Calculated properties

Mg2WMoO6 (space group P1) was studied in r2SCAN+U, where its atomic volume equals 11.0 A^3/atom.